DFT results

[r2SCAN+DMFT at 600 K with no U on the anions] monoclinic VO (C2/m, #12): DMFT optical conductivity integrated up to 0.5 eV, normalized to the band-structure value = 55 %, visible light transmittance of a 10 nm metal film (DMFT) = 45 %, solar absorptance αs of the smooth metallic surface (DMFT) = 50 %, absorption coefficient at a wavelength of 633 nm from dynamical mean-field theory = 50.0 per μm, DMFT reflectance at 633 nm = 48 %, PM-state gap in the DMFT optical-response calculation = 0.0 eV